Calculated properties

Crystal  Space group  Functional  Remark  net magnetization [μ_B/atom]
Ag3Pt5  R-3m  BEEF-vdW  -  0.00
orthorhombic CoTe2  Pnnm  r²SCAN  -  0.33
Zr7N9  Immm  r²SCAN  -  0.00
PdCu16B16Se15S16  P1  r²SCANh  -  0.00
HfHgCuNaO4  P2/c  HSE  -  0.00
TcAlY7Si7O28  P1  r²SCAN  the magnetic order is undecided  0.07
Mo2VB4  Immm  r²SCAN  the magnetic order is undecided  0.00
Rb3(SH)2(SeH)  P21/m  r²SCAN+rVV10  -  0.00
VZrN  P4/nmm  r²SCAN  -  0.00
Na3LuBi2Te6  C2/m  r²SCAN+rVV10  -  0.00
W8Cr7PdSr16O48  P-1  r²SCAN+U  -  0.17
MoW3C4  P-6m2  r²SCAN  -  0.00
InMgI3  Pnma  r²SCAN  -  0.00
Re5CN  P-6m2  r²SCAN  -  0.00
Nb8TaC3P5SBr  R3m  r²SCAN+D4  -  0.00
Ti3Sc9N13  R3  r²SCAN  -  0.00